Relaxed structures from a DFT study of these cases:
- a Si vacancy with added 3 H near the interface of amorphous SiO2 on amorphous InGaZnO4
- a Si vacancy near the interface of amorphous SiO2 on amorphous InGaZnO4

They can include metastable forms and reference structures, such as a clean host or a free molecule. Learned potentials proposed many of the starting structures, and made any amorphous part.

A periodic cell (Ga20H3In20O150Si34Zn20, charge +3), relaxed in r2SCAN:
247
Lattice="11 0 0 0 11 0 0 0 26.3236" pbc="T T T"
Si 9.355 10.105 0.042
O 4.795 10.307 0.001
O 7.66 9.992 0.123
O 9.816 0.567 0.402
O 6.76 1.914 0.422
Zn 0.469 5.817 0.539
O 1.56 7.513 0.495
Zn 8.884 2.155 0.553
O 4.664 3.754 0.556
Ga 6.311 0.171 0.706
O 2.167 2.544 0.718
O 2.149 10.46 0.816
In 5.412 5.811 0.885
O 9.566 6.059 0.957
O 6.639 7.492 1.12
O 10.028 9.051 1.107
In 8.632 7.607 1.841
Ga 0.907 8.758 1.863
Zn 3.008 3.915 1.958
O 9.073 3.301 2.095
In 1.898 1.046 2.179
O 1.08 4.788 2.169
O 6.032 10.817 2.468
O 4.293 5.451 2.65
Zn 4.606 9.423 2.688
Ga 10.702 3.669 2.813
O 2.705 8.495 2.813
O 10.946 7.54 3.069
O 0.704 10.28 3.141
O 5.981 2.896 3.162
O 0.458 2.075 3.308
Zn 7.84 2.554 3.32
O 3.134 2.581 3.446
O 3.497 10.976 3.356
O 8.134 8.589 3.607
Zn 3.655 7.027 3.716
Ga 5.54 4.567 3.768
Zn 0.798 5.973 3.837
Zn 7.434 10.355 3.788
O 6.998 5.686 3.87
In 5.019 1.265 4.012
O 8.517 0.942 4.14
Ga 2.232 9.863 4.116
O 5.107 8.279 4.269
O 10.362 4.592 4.455
In 10.593 0.674 4.6
In 9.926 8.259 4.746
Zn 6.833 7.475 4.798
O 2.382 6.2 4.937
Ga 2.5 2.234 5.15
In 8.4 4.983 5.303
O 6.226 10.964 5.263
O 1.65 0.609 5.427
O 4.75 4.631 5.437
O 7.263 3.241 5.596
O 2.567 9.085 5.702
O 10.065 10.014 5.749
O 8.575 6.995 5.818
O 4.181 1.893 5.928
Zn 5.064 9.424 5.933
O 0.164 7.155 6.098
Ga 3.127 5.006 6.239
In 7.878 1.266 6.269
O 10.049 1.933 6.255
O 1.832 3.6 6.277
Zn 10.829 3.725 6.258
Ga 1.9 7.566 6.477
Ga 5.642 3.568 6.719
O 6.191 8.065 6.937
O 9.415 4.832 7.264
In 1.994 10.553 7.26
O 3.134 6.471 7.394
Ga 9.914 6.718 7.428
O 4.208 10.215 7.527
O 6.132 1.901 7.562
Ga 4.508 1.037 7.68
O 6.48 4.97 7.739
Zn 9.849 9.978 7.662
O 3.975 3.981 7.89
O 7.866 10.729 7.861
Zn 5.281 6.641 7.976
Ga 7.408 8.881 8.043
Zn 10.396 1.754 8.241
O 1.589 8.668 8.175
O 2.737 1.319 8.333
O 9.143 8.224 8.257
O 0.257 0.034 8.426
Ga 2.391 3.133 8.438
O 8.538 2.276 8.451
Ga 7.915 4.05 8.566
O 0.317 6.235 8.704
O 0.559 3.306 8.77
Ga 7.018 1.239 9.226
In 2.22 7.01 9.367
O 4.346 7.651 9.436
O 5.1 0.696 9.638
Ga 10.723 4.758 9.579
In 4.701 9.646 9.682
Zn 4.943 4.161 9.817
O 6.772 8.95 9.791
O 6.646 3.179 9.886
O 8.881 4.999 9.873
Zn 0.804 9.64 9.879
O 3.173 3.157 10.254
O 6.113 5.858 10.641
O 3.317 5.737 10.657
O 2.734 10.166 10.681
In 3.007 1.186 10.761
O 10.209 10.243 10.847
O 7.675 0.598 10.898
Ga 7.851 5.913 11.132
O 1.257 8.043 11.06
In 8.277 9.507 11.095
Ga 4.697 6.841 11.223
O 0.473 5 11.268
O 9.642 2.527 11.463
Zn 2.372 4.331 11.546
Ga 10.385 0.867 11.685
In 7.609 2.622 11.671
O 8.822 7.364 11.733
O 1.11 1.581 11.861
O 4.619 8.63 11.929
In 0.073 6.886 12.326
Zn 10.762 3.718 12.532
O 5.777 2.831 12.627
O 7.83 4.666 12.59
In 2.506 8.993 12.588
O 3.551 1.282 12.872
H 8.696 4.873 13.014
O 4.437 6.122 13.197
O 7.356 9.234 13.242
O 5.894 0.272 13.324
Ga 5.515 9.463 13.313
O 9.726 0.06 13.358
O 2.372 4.341 13.443
Si 5.011 1.651 13.465
O 2.007 7.027 13.458
O 10.165 5.421 13.595
O 10.409 8.461 13.634
O 1.27 10.367 13.718
Zn 8.527 7.801 13.765
Zn 7.797 0.169 13.906
In 1.72 1.661 13.902
Si 2.952 5.776 13.932
H 5.217 5.999 13.863
O 10.786 2.66 14.144
Si 10.734 9.964 14.092
O 8.075 2.127 14.218
O 4.033 9.3 14.44
In 6.515 3.663 14.603
O 5.059 2.226 14.954
Si 9.449 2.585 15.028
O 6.132 5.586 14.98
Si 9.663 5.534 15.154
H 6.982 6.044 15.184
O 8.554 6.678 15.26
O 8.929 4.081 15.488
O 3.276 5.753 15.524
O 10.354 10.121 15.672
O 2.069 2.079 15.823
Si 4 9.746 16.016
O 10.96 5.644 16.095
O 9.731 1.636 16.293
O 5.407 10.501 16.259
O 2.739 10.637 16.426
O 7.893 10.842 16.367
Si 9.5 0.072 16.651
Si 2.428 1.127 17.043
O 4.562 3.889 16.991
Si 3.462 5.067 16.967
O 3.973 8.452 16.984
Si 6.51 0.205 17.191
O 6.302 1.806 17.336
O 1.991 4.608 17.498
Si 0.575 5.398 17.552
O 3.738 1.567 17.909
Si 4.973 2.601 17.89
O 1.224 1.012 18.114
O 4.03 6.136 18.077
O 0.905 6.904 18.119
O 7.461 5.871 18.178
O 9.891 10.807 18.18
Si 4.226 7.683 18.346
O 10.504 4.643 18.497
O 8.204 6.699 18.647
O 6.526 10.561 18.674
Si 10.914 0.778 19.007
O 5.547 8.162 19.148
O 10.08 2.131 19.283
O 5.382 3.125 19.366
O 2.926 8.105 19.468
Si 1.359 7.333 19.579
Si 10.291 3.65 19.767
Si 5.913 9.639 19.835
O 0.401 8.434 20.224
O 4.413 10.074 20.338
O 0.331 0.065 20.388
O 3.119 3.848 20.415
O 1.647 6.085 20.511
O 0.623 3.66 20.654
Si 4.71 3.824 20.651
O 9.065 4.145 20.711
O 5.138 5.389 20.819
Si 3.481 8.918 20.942
Si 1.849 4.569 21.075
Si 0.648 9.726 21.202
O 6.787 9.682 21.169
O 2.216 9.58 21.616
O 4.138 7.714 21.76
O 5.035 3.015 21.998
Si 5.045 6.386 22.087
Si 8.841 3.947 22.31
O 6.538 6.883 22.354
O 7.586 2.981 22.565
O 10.846 9.689 22.563
O 1.975 4.744 22.658
Si 6.804 10.322 22.705
O 6.104 0.782 22.758
O 8.927 7.993 22.818
Si 6.145 2.376 22.984
O 10.21 3.416 22.974
O 8.386 10.575 22.984
O 8.556 5.373 23.085
Si 7.872 6.857 23.233
O 4.403 5.584 23.349
Si 9.469 9.438 23.343
O 6.141 9.316 23.753
Si 2.936 5.086 23.901
O 5.773 2.786 24.51
Si 10.605 3.436 24.556
O 2.361 6.389 24.683
O 0.772 2.347 24.797
O 2.985 3.727 24.785
O 7.574 6.941 24.826
O 9.757 9.474 24.919
O 3.027 0.951 25.124
O 2.841 9.119 25.053
O 10.939 4.925 25.151
O 9.159 3.167 25.282
Si 2.27 2.39 25.425
In 8.723 5.256 25.618
In 6.183 8.478 25.611
Si 2.758 7.606 25.686
Si 3.182 10.499 25.884
Si 5.96 3.201 26.07
O 6.872 4.558 26.238
O 4.311 7.296 26.151

A periodic cell (Ga20H3In20O150Si34Zn20, charge +2, net moment 1 μB), relaxed in r2SCAN:
247
Lattice="11 0 0 0 11 0 0 0 26.3236" pbc="T T T"
Si 9.332 10.131 0.085
O 4.761 10.311 0.071
O 7.64 10.004 0.182
O 6.743 1.924 0.438
O 9.785 0.59 0.466
Zn 0.48 5.821 0.538
O 1.583 7.504 0.501
Zn 8.857 2.185 0.608
O 4.663 3.778 0.576
Ga 6.291 0.186 0.729
O 2.179 2.537 0.731
O 2.101 10.44 0.826
In 5.423 5.83 0.896
O 9.579 6.061 0.977
O 6.656 7.504 1.131
O 10.037 9.07 1.126
Ga 0.941 8.785 1.848
In 8.651 7.615 1.853
Zn 3.031 3.916 1.962
In 1.913 1.05 2.192
O 9.075 3.316 2.156
O 1.104 4.791 2.167
O 6.056 10.834 2.499
O 4.323 5.465 2.667
Zn 4.635 9.431 2.681
Ga 10.723 3.68 2.826
O 2.746 8.505 2.814
O 10.994 7.559 3.071
O 6.007 2.903 3.166
O 0.733 10.284 3.168
O 0.479 2.084 3.315
O 3.52 10.991 3.347
Zn 7.87 2.58 3.425
O 3.161 2.594 3.459
O 8.171 8.596 3.624
Zn 3.696 7.043 3.727
Ga 5.576 4.577 3.769
Zn 0.845 5.987 3.827
Zn 7.466 10.36 3.804
O 7.031 5.7 3.894
In 5.055 1.266 4.019
Ga 2.272 9.866 4.123
O 8.56 0.93 4.175
O 5.147 8.292 4.275
O 10.406 4.619 4.462
In 10.639 0.675 4.614
In 9.976 8.274 4.75
Zn 6.872 7.488 4.821
O 2.425 6.204 4.941
Ga 2.551 2.241 5.168
In 8.436 5.002 5.328
O 6.26 10.967 5.281
O 1.702 0.617 5.438
O 4.797 4.63 5.443
O 7.333 3.228 5.562
O 2.62 9.094 5.71
O 8.629 7.012 5.832
O 10.125 10.016 5.776
O 4.233 1.897 5.939
Zn 5.106 9.428 5.944
O 0.214 7.172 6.105
Zn 10.889 3.743 6.242
Ga 3.18 5.017 6.247
In 7.941 1.261 6.297
O 10.124 1.95 6.254
O 1.891 3.61 6.299
Ga 1.95 7.574 6.481
Ga 5.697 3.572 6.723
O 6.239 8.064 6.945
O 9.489 4.837 7.261
In 2.053 10.567 7.272
O 3.175 6.476 7.4
Ga 9.964 6.729 7.433
O 4.258 10.226 7.539
O 6.202 1.916 7.562
Ga 4.577 1.048 7.698
O 6.592 4.982 7.669
Zn 9.909 9.979 7.694
O 4.058 3.989 7.908
O 7.927 10.726 7.876
Zn 5.355 6.611 7.988
Ga 7.457 8.885 8.052
Zn 10.481 1.77 8.233
O 1.633 8.685 8.186
O 2.801 1.333 8.345
O 9.19 8.225 8.273
O 0.322 0.046 8.437
O 8.617 2.268 8.428
Ga 2.462 3.149 8.445
Ga 7.992 4.05 8.554
O 0.364 6.252 8.711
O 0.629 3.32 8.797
Ga 7.098 1.266 9.262
In 2.25 7.037 9.371
O 4.393 7.673 9.409
O 5.176 0.713 9.629
Ga 10.777 4.774 9.584
In 4.757 9.668 9.686
O 6.814 8.952 9.799
O 6.769 3.193 9.86
Zn 5.023 4.046 9.922
O 8.939 5.029 9.853
Zn 0.863 9.665 9.915
O 3.222 3.164 10.267
O 6.139 5.838 10.583
O 3.313 5.773 10.656
O 2.809 10.168 10.697
In 3.039 1.196 10.801
O 10.24 10.263 10.828
O 7.738 0.616 10.934
Ga 7.886 5.928 11.104
Ga 4.736 6.858 11.149
O 1.299 8.062 11.105
In 8.316 9.513 11.115
O 0.502 5.002 11.286
O 9.627 2.544 11.535
Zn 2.387 4.346 11.534
Ga 10.392 0.881 11.691
O 8.835 7.379 11.733
In 7.59 2.668 11.765
O 1.133 1.561 11.856
O 4.677 8.591 11.962
O 5.6 2.769 12.244
In 0.138 6.872 12.368
Zn 10.765 3.734 12.566
O 7.776 4.726 12.567
In 2.573 8.984 12.628
O 3.565 1.235 12.918
H 8.596 4.894 13.07
H 5.113 5.127 13.078
O 4.55 5.918 13.101
O 9.752 0.029 13.347
O 5.924 0.329 13.345
O 7.383 9.245 13.257
Ga 5.546 9.498 13.345
Si 5.053 1.745 13.352
O 2.421 4.266 13.439
O 2.164 6.962 13.45
O 10.219 5.401 13.62
O 10.425 8.419 13.645
O 1.28 10.332 13.736
Zn 8.508 7.755 13.774
Zn 7.825 0.156 13.89
In 1.763 1.627 13.926
Si 3.056 5.677 13.922
O 10.841 2.584 14.127
Si 10.741 9.928 14.096
O 8.095 2.067 14.33
O 4.046 9.305 14.432
O 5.103 2.45 14.785
Si 9.533 2.501 15.038
Si 9.709 5.496 15.185
O 8.559 6.6 15.236
O 9.055 4.001 15.494
O 3.47 5.671 15.482
In 6.692 3.376 15.607
O 10.302 10.057 15.664
O 2.085 2.038 15.865
Si 4.015 9.739 16.027
O 0.004 5.616 16.125
O 5.369 10.632 16.182
O 9.799 1.565 16.318
H 7.201 7.084 16.363
O 6.343 7.538 16.434
O 2.696 10.572 16.392
O 7.875 10.868 16.424
Si 9.498 0.01 16.685
O 4.441 3.768 17.046
Si 3.579 5.155 17.011
Si 2.385 1.032 17.061
O 4.11 8.53 17.063
Si 6.468 0.204 17.196
O 6.232 1.849 17.3
O 6.934 4.646 17.335
O 2.095 4.942 17.61
O 8.023 5.239 17.62
Si 0.547 5.445 17.633
Si 5.269 7.547 17.642
O 4.479 6.159 17.898
O 3.697 1.426 17.965
Si 4.852 2.528 17.997
O 1.172 0.942 18.112
O 9.884 10.697 18.202
O 0.471 6.923 18.287
O 10.634 4.407 18.468
O 6.409 10.653 18.692
O 5.918 8.11 19.037
Si 10.897 0.667 19.051
O 10.027 1.998 19.334
O 5.294 3.001 19.458
O 2.547 7.968 19.565
Si 1.075 7.309 19.725
Si 10.353 3.509 19.788
Si 5.874 9.565 19.787
O 4.316 9.826 20.142
O 3.128 4.064 20.424
O 0.364 10.988 20.418
O 0.133 8.373 20.488
O 1.215 5.956 20.584
O 0.687 3.417 20.689
Si 4.691 3.826 20.712
O 9.14 4.099 20.701
Si 3.327 8.72 20.775
O 5.349 5.296 20.864
Si 1.751 4.536 21.108
O 6.676 9.735 21.167
Si 0.642 9.681 21.315
O 4.111 7.596 21.643
O 2.217 9.495 21.658
O 4.917 2.978 22.059
Si 5.07 6.364 22.053
Si 8.825 3.958 22.287
O 6.518 6.947 22.414
O 7.514 3.052 22.522
O 1.93 4.686 22.696
O 10.871 9.819 22.703
Si 6.763 10.343 22.698
O 6.088 0.812 22.802
O 8.943 8.032 22.839
Si 6.104 2.404 22.998
O 10.159 3.396 23.004
O 8.567 5.403 23.035
O 8.354 10.591 22.951
Si 7.89 6.884 23.224
O 4.392 5.548 23.306
Si 9.454 9.492 23.365
O 6.133 9.36 23.793
Si 2.94 5.059 23.888
O 5.779 2.827 24.532
Si 10.583 3.435 24.574
O 2.383 6.361 24.695
O 0.758 2.356 24.824
O 2.994 3.71 24.798
O 7.609 6.944 24.831
O 9.679 9.512 24.955
O 3.004 0.935 25.146
O 2.844 9.108 25.068
O 10.923 4.932 25.154
O 9.147 3.176 25.326
Si 2.264 2.385 25.434
In 8.727 5.274 25.627
In 6.211 8.48 25.612
Si 2.775 7.589 25.682
Si 3.16 10.485 25.904
Si 5.959 3.222 26.091
O 4.332 7.298 26.148
O 6.883 4.57 26.276

A periodic cell (Ga20H3In20O150Si34Zn20, charge +1), relaxed in r2SCAN:
247
Lattice="11 0 0 0 11 0 0 0 26.3236" pbc="T T T"
O 4.801 10.285 0.009
Si 9.343 10.092 0.088
O 7.652 9.967 0.184
O 6.751 1.887 0.425
O 9.793 0.552 0.47
O 1.586 7.468 0.522
Zn 8.863 2.148 0.624
O 4.672 3.735 0.571
Zn 0.474 5.78 0.594
Ga 6.3 0.148 0.737
O 2.189 2.512 0.744
O 2.158 10.433 0.828
In 5.427 5.784 0.916
O 9.57 6.011 1.011
O 6.681 7.447 1.12
O 10.041 9.019 1.119
In 8.66 7.582 1.885
Ga 0.933 8.722 1.898
Zn 3.005 3.887 1.995
In 1.894 1.008 2.205
O 9.042 3.249 2.195
O 1.063 4.736 2.215
O 6.033 10.781 2.497
O 4.307 5.41 2.673
Zn 4.606 9.39 2.74
O 2.714 8.465 2.85
Ga 10.684 3.624 2.885
O 10.951 7.495 3.087
O 0.727 10.251 3.14
O 5.984 2.848 3.18
O 0.446 2.022 3.335
O 3.497 10.944 3.371
Zn 7.841 2.497 3.462
O 3.134 2.554 3.473
Zn 3.664 6.99 3.747
O 8.155 8.56 3.652
Ga 5.54 4.515 3.806
O 7 5.63 3.924
Zn 0.779 5.92 3.906
Zn 7.397 10.299 3.861
In 5.023 1.22 4.039
O 8.529 0.847 4.233
Ga 2.228 9.846 4.168
O 5.125 8.227 4.295
O 10.354 4.532 4.531
In 10.613 0.631 4.661
In 9.938 8.196 4.787
O 2.4 6.147 4.933
Zn 6.83 7.419 4.863
Ga 2.538 2.21 5.188
O 6.168 10.902 5.298
O 1.711 0.574 5.426
In 8.382 4.936 5.388
O 4.75 4.596 5.474
O 7.245 3.166 5.606
O 2.619 9.025 5.731
O 8.567 6.965 5.844
O 10.477 9.875 5.781
O 4.232 1.891 5.956
Zn 5.038 9.336 6.003
O 0.158 7.021 6.106
O 10.06 1.879 6.311
O 1.85 3.557 6.318
Ga 3.133 4.992 6.277
In 7.875 1.245 6.363
Zn 10.824 3.677 6.385
Ga 1.862 7.534 6.507
Ga 5.611 3.517 6.773
O 6.203 7.98 6.99
O 9.389 4.803 7.323
In 1.973 10.505 7.273
O 2.955 6.376 7.449
Ga 9.936 6.655 7.494
O 4.224 10.183 7.594
O 8.089 10.573 7.598
Ga 4.491 1.007 7.72
O 6.126 1.851 7.669
O 6.544 4.902 7.731
Zn 9.965 9.867 7.658
O 3.992 3.892 7.941
Ga 7.468 8.871 7.984
O 1.53 8.638 8.188
O 2.712 1.273 8.273
Zn 10.317 1.672 8.325
Zn 5.614 6.595 8.321
O 9.168 8.15 8.29
Ga 2.313 3.072 8.389
O 0.277 0.015 8.483
O 8.478 2.269 8.486
O 0.462 3.297 8.701
Ga 7.915 4.049 8.675
O 0.279 6.193 8.791
In 2.2 6.962 9.381
O 4.291 7.651 9.414
Ga 6.896 1.438 9.45
O 5.031 0.742 9.746
Ga 10.694 4.705 9.666
O 6.779 9.082 9.705
In 4.707 9.64 9.731
Zn 4.777 4.007 9.909
O 8.865 4.981 9.987
Zn 0.819 9.634 9.95
O 6.629 3.24 10.057
O 2.913 3.086 10.207
O 6.21 6.092 10.424
O 3.362 5.607 10.59
O 2.783 10.139 10.755
O 7.837 0.706 10.863
In 2.976 1.161 10.852
O 10.217 10.247 10.866
O 1.312 8.023 11.094
In 8.248 9.604 11.077
Ga 4.678 6.782 11.161
O 0.447 5.025 11.326
Ga 7.841 5.934 11.256
O 9.688 2.627 11.53
Zn 2.282 4.302 11.559
Ga 10.34 0.901 11.695
O 8.814 7.435 11.738
O 1.111 1.462 11.903
O 4.641 8.494 11.932
In 7.662 2.756 11.961
O 4.828 3.601 12.052
In 0.037 6.951 12.331
H 4.633 4.495 12.464
Zn 10.693 3.829 12.699
O 7.497 4.763 12.681
In 2.596 8.964 12.651
O 6.16 1.51 12.847
O 3.568 1.473 13.002
O 4.452 5.888 13.134
O 7.276 9.698 13.081
Si 4.879 2.389 13.179
O 9.813 0.108 13.364
Ga 5.687 8.777 13.441
O 2.297 4.339 13.47
O 2.075 7.032 13.51
O 10.215 5.538 13.654
O 10.336 8.475 13.667
Zn 7.664 0.425 13.761
Zn 8.46 7.917 13.763
O 1.312 10.277 13.779
Si 2.974 5.734 13.938
In 1.656 1.54 13.955
O 6.641 7.376 14.042
Si 10.733 9.975 14.099
O 8.264 2.171 14.171
O 10.915 2.715 14.274
In 6.265 5.36 14.275
O 4.14 9.307 14.376
O 5.132 3.324 14.52
Si 9.508 2.61 15.096
Si 9.871 5.485 15.227
H 4.717 3.251 15.412
O 3.392 5.679 15.527
O 8.881 6.763 15.499
O 9.116 4.11 15.604
O 10.384 10.12 15.683
O 2.382 1.697 15.821
Si 4.243 9.637 15.983
O 0.211 5.576 16.104
O 5.452 10.721 16.055
H 8.171 6.749 16.192
O 9.782 1.623 16.349
O 6.321 5.319 16.346
O 7.927 10.844 16.412
Si 9.527 0.06 16.67
O 2.92 10.252 16.659
O 4.743 8.322 16.761
O 4.321 3.648 16.973
Si 3.551 5.091 17.032
O 6.767 6.563 16.989
Si 6.527 0.241 17.148
Si 2.559 0.796 17.121
O 6.276 1.836 17.305
O 2.104 4.84 17.709
Si 0.595 5.419 17.654
Si 5.451 7.259 17.748
O 3.806 1.335 18.037
Si 4.928 2.491 17.953
O 4.365 6.097 18.012
O 1.268 0.807 18.087
O 9.914 10.707 18.19
O 0.52 6.913 18.275
O 10.585 4.46 18.475
O 6.442 10.544 18.597
Si 10.966 0.636 19.019
O 6.034 8.008 19.067
O 10.14 1.997 19.284
O 5.328 3.1 19.382
O 2.588 7.976 19.53
Si 1.119 7.315 19.707
Si 5.946 9.512 19.741
Si 10.377 3.506 19.77
O 4.385 9.764 20.086
O 0.39 10.993 20.424
O 3.162 4.069 20.459
O 0.176 8.381 20.465
O 1.271 5.985 20.597
O 0.71 3.455 20.674
Si 4.733 3.834 20.684
O 9.15 4.038 20.702
Si 3.37 8.706 20.75
O 5.39 5.301 20.87
Si 1.781 4.553 21.116
O 6.727 9.715 21.133
Si 0.685 9.681 21.304
O 4.129 7.579 21.638
O 2.269 9.503 21.624
O 4.982 2.948 22.005
Si 5.09 6.353 22.064
Si 8.853 3.927 22.292
O 6.534 6.937 22.437
O 7.556 3.011 22.551
O 1.93 4.686 22.709
O 10.921 9.782 22.702
Si 6.81 10.311 22.671
O 6.122 0.774 22.779
O 8.978 8.007 22.831
O 8.403 10.568 22.914
Si 6.132 2.367 22.983
O 10.189 3.384 23.02
O 8.586 5.383 23.011
Si 7.921 6.863 23.225
O 4.4 5.528 23.304
Si 9.493 9.468 23.354
O 6.199 9.326 23.776
Si 2.948 5.047 23.898
O 5.777 2.781 24.514
Si 10.601 3.418 24.594
O 2.399 6.348 24.706
O 0.774 2.337 24.837
O 3.003 3.694 24.802
O 7.65 6.922 24.832
O 9.697 9.498 24.946
O 3.025 0.922 25.138
O 2.851 9.082 25.078
O 10.935 4.914 25.18
O 9.167 3.149 25.345
Si 2.282 2.366 25.448
In 8.734 5.247 25.649
In 6.228 8.451 25.613
Si 2.782 7.568 25.706
Si 3.189 10.469 25.897
Si 5.962 3.182 26.076
O 6.88 4.537 26.246
O 4.341 7.273 26.171

A periodic cell (Ga20H3In20O150Si34Zn20, charge +1), relaxed in r2SCAN:
247
Lattice="11 0 0 0 11 0 0 0 26.3236" pbc="T T T"
Si 9.319 10.081 0.109
O 4.766 10.27 0.057
O 7.626 9.954 0.171
O 6.729 1.883 0.407
O 9.754 0.54 0.51
O 1.562 7.457 0.516
O 4.654 3.73 0.575
Zn 0.462 5.765 0.608
Ga 6.29 0.146 0.731
Zn 8.841 2.145 0.651
O 2.178 2.489 0.746
O 2.113 10.409 0.818
In 5.407 5.776 0.918
O 9.555 5.991 1.022
O 6.642 7.452 1.149
O 10.009 9.003 1.14
In 8.635 7.557 1.892
Ga 0.937 8.707 1.895
Zn 3.017 3.861 1.998
In 1.912 0.989 2.208
O 9.044 3.241 2.216
O 1.083 4.723 2.214
O 6.074 10.764 2.492
O 4.332 5.386 2.69
Zn 4.639 9.356 2.695
O 2.728 8.435 2.83
Ga 10.695 3.615 2.885
O 10.982 7.465 3.082
O 0.75 10.227 3.142
O 6.014 2.83 3.174
O 0.458 2.01 3.316
O 3.531 10.912 3.326
O 3.162 2.52 3.463
Zn 7.873 2.481 3.513
Zn 3.681 6.971 3.744
O 8.169 8.503 3.687
Ga 5.576 4.493 3.811
Zn 0.827 5.902 3.912
Zn 7.423 10.256 3.859
In 5.06 1.183 4.011
O 7.043 5.604 3.967
Ga 2.271 9.818 4.146
O 8.564 0.797 4.235
O 5.147 8.202 4.249
O 10.379 4.534 4.523
In 10.658 0.602 4.637
In 9.98 8.156 4.782
Zn 6.836 7.376 4.879
O 2.443 6.128 4.958
Ga 2.597 2.189 5.193
O 6.179 10.851 5.279
O 1.774 0.544 5.392
In 8.408 4.913 5.445
O 4.797 4.563 5.482
O 7.306 3.105 5.582
O 2.682 8.999 5.712
O 10.527 9.844 5.754
O 4.305 1.876 5.942
O 8.631 6.953 5.92
Zn 5.027 9.291 5.96
O 0.226 7.034 6.12
O 10.137 1.848 6.289
O 1.91 3.539 6.298
Zn 10.902 3.645 6.326
Ga 3.187 4.962 6.297
In 7.94 1.19 6.35
Ga 1.944 7.504 6.527
Ga 5.642 3.436 6.752
O 6.189 7.855 6.909
In 2.023 10.475 7.241
O 9.496 4.749 7.312
O 3.067 6.361 7.47
Ga 10 6.637 7.491
O 8.1 10.468 7.535
Zn 10.002 9.848 7.609
O 4.291 10.119 7.593
Ga 4.542 0.94 7.705
O 6.182 1.764 7.653
O 6.633 4.801 7.686
Ga 7.474 8.754 7.855
O 4.06 3.862 7.964
O 2.772 1.231 8.207
O 1.647 8.608 8.194
Zn 10.427 1.647 8.308
Zn 5.603 6.503 8.315
O 9.21 8.146 8.337
O 8.548 2.133 8.435
O 0.326 10.957 8.441
Ga 2.424 3.009 8.451
Ga 7.966 3.901 8.638
O 0.578 3.241 8.727
O 0.357 6.173 8.761
Ga 6.953 1.277 9.406
In 2.272 6.931 9.424
O 4.362 7.613 9.492
Ga 10.756 4.673 9.589
O 6.821 8.911 9.603
In 4.776 9.594 9.745
O 5.071 0.676 9.755
O 8.927 4.837 9.916
Zn 1.005 9.621 9.93
O 6.729 3.072 10.037
Zn 4.915 3.999 9.961
O 3.056 2.998 10.259
O 6.167 5.853 10.343
O 3.413 5.589 10.649
In 8.583 9.38 10.615
O 7.839 0.405 10.773
O 2.864 10.114 10.794
O 10.442 10.207 10.895
In 3.15 1.115 11.043
Ga 7.863 5.815 11.127
O 1.322 7.97 11.091
Ga 4.779 6.754 11.238
O 0.445 4.961 11.287
O 9.762 2.405 11.438
O 8.943 7.339 11.384
Zn 2.266 4.277 11.475
Ga 10.557 0.787 11.856
In 7.755 2.519 11.892
O 1.289 1.437 12.065
O 5.014 3.559 12.09
O 4.617 8.418 12.112
In 10.963 6.918 12.298
H 4.776 4.448 12.499
H 7.655 7.53 12.547
Zn 10.469 3.817 12.556
O 7.737 4.574 12.555
In 2.584 8.889 12.697
O 6.225 1.368 12.819
O 6.781 7.16 12.809
O 3.717 1.538 13.222
O 4.563 5.815 13.179
Si 5.081 2.391 13.251
O 2.43 4.211 13.412
O 2.097 6.887 13.406
O 9.774 10.961 13.368
O 10.308 5.426 13.657
O 10.158 8.307 13.706
Ga 5.604 8.497 13.75
O 1.223 10.014 13.816
Zn 7.622 0.239 13.853
Si 3.04 5.663 13.877
In 1.845 2.154 14.003
O 8.264 2.011 14.129
O 10.844 2.68 14.118
In 6.645 5.447 14.133
O 7.163 9.443 14.074
Si 10.665 9.799 14.098
O 5.479 3.383 14.544
O 4.038 9.342 14.474
Zn 8.466 8.207 14.755
Si 9.516 2.474 15.019
Si 9.704 5.393 15.155
O 8.373 6.343 15.185
O 5.673 7.089 15.252
H 5.029 3.387 15.42
O 3.267 5.639 15.473
O 9.109 3.943 15.586
O 10.047 9.839 15.663
O 2.219 2.326 15.971
Si 3.981 9.903 16.003
O 9.894 1.451 16.216
O 10.881 5.77 16.192
O 5.34 10.779 16.204
O 2.693 10.797 16.358
O 6.333 7.585 16.479
O 7.855 10.899 16.625
Si 9.473 10.969 16.69
O 4.448 3.862 16.974
Si 3.476 5.188 16.99
Si 2.437 1.229 17.105
O 4.01 8.705 17.089
Si 6.43 0.333 17.254
O 6.242 1.948 17.311
Si 5.11 7.665 17.635
O 2.017 4.962 17.652
Si 0.475 5.506 17.662
O 4.367 6.252 17.831
O 3.736 1.586 18.036
Si 4.934 2.658 17.968
O 1.213 1.113 18.14
O 10.017 10.687 18.173
O 0.464 6.97 18.353
O 10.546 4.475 18.496
O 6.294 10.761 18.754
Si 10.94 0.721 19.03
O 5.866 8.193 18.977
O 10.006 2.013 19.324
O 5.352 3.23 19.404
O 2.553 7.957 19.674
Si 10.32 3.524 19.788
Si 1.061 7.332 19.796
Si 5.821 9.625 19.8
O 4.275 9.844 20.221
O 0.417 0.038 20.4
O 3.115 4.109 20.42
O 0.122 8.418 20.53
O 0.671 3.434 20.669
Si 4.688 3.917 20.698
O 9.12 4.093 20.733
O 1.165 5.978 20.66
O 5.297 5.4 20.897
Si 3.302 8.746 20.881
Si 1.732 4.544 21.12
O 6.651 9.711 21.178
Si 0.623 9.744 21.331
O 2.181 9.53 21.735
O 4.093 7.654 21.782
O 4.939 3.014 22.007
Si 5.048 6.404 22.139
Si 8.821 3.944 22.319
O 6.511 6.949 22.495
O 7.516 3.033 22.555
O 1.932 4.646 22.709
O 10.808 9.91 22.689
Si 6.711 10.329 22.71
O 6.04 0.806 22.762
O 8.945 8.036 22.853
Si 6.082 2.398 22.977
O 10.155 3.38 23.034
O 8.294 10.583 22.999
O 8.567 5.395 23.062
Si 7.906 6.881 23.265
O 4.382 5.532 23.357
Si 9.427 9.508 23.383
O 6.074 9.359 23.814
Si 2.923 5.028 23.915
O 5.736 2.798 24.511
Si 10.578 3.398 24.608
O 2.355 6.332 24.705
O 0.752 2.315 24.841
O 2.977 3.677 24.816
O 7.646 6.948 24.872
O 9.693 9.507 24.965
O 3.007 0.901 25.139
O 2.838 9.064 25.075
O 10.919 4.892 25.194
O 9.146 3.131 25.36
Si 2.26 2.343 25.452
In 6.189 8.449 25.631
In 8.722 5.235 25.656
Si 2.756 7.551 25.701
Si 3.162 10.449 25.902
Si 5.94 3.182 26.073
O 6.859 4.537 26.241
O 4.314 7.25 26.166
